First-principles data

We ran DFT-r2SCAN on Sr2Ni3Si2 (Pmma) and found that its closest Ni–Si contact distance is 2.25 Å, its closest Sr–Ni contact distance is 2.88 Å and its closest Sr–Si contact distance is 3.23 Å. When O6 Pb1 Sr1 Te1 (P-31c) is calculated with DFT-r2SCAN, the closest Te–O contact distance is 1.94 Å, the closest Pb–O contact distance is 2.18 Å and the closest Sr–O contact distance is 2.55 Å.